At the r2SCAN with half a core hole level, an O atom (neighbours Zn at 1.88 Å (which has 3 O), Ga at 1.89 Å (4 O), Zn at 2.07 Å (4 O), Zn at 2.09 Å (4 O); 2.21 Å from the defect) at an O vacancy (charge +2; the missing O was bonded to 2 Ga and 3 Zn; nearest metals Zn at 2.1 Å, Ga at 2.2 Å, Zn at 2.4 Å, Zn at 2.4 Å and Ga at 2.8 Å) in low-density a-InGaZnO4 (ρ = 5.53 g/cm³) (1 eV broadening, energy scale calibrated to ZnO's measured peak) (remark: not checked against measurements; a learned potential made the glass; includes a lasting rearrangement of the glass) shows a maximum cross section σ_max of the sole O K-edge absorption peak of 1.49 Mb.

According to optB88-vdW//rev-vdW-DF2, the reaction RuOF4(g) + 4/3 BH3(g) → Ru(s) + 4/3 BF3(g) + H2(g) + H2O(g) (remark: this method missed its lab check, putting depositions too far uphill) has a ΔE_elec of reaction of -10.00 eV, a Gibbs free energy change at 200 °C for gaseous reactants and products each at 1 bar of -10.40 eV, a Gibbs free energy change at 300 °C for gaseous reactants and products each at 1 bar of -10.50 eV and a Gibbs free energy change at 400 °C for gaseous reactants and products each at 1 bar of -10.60 eV.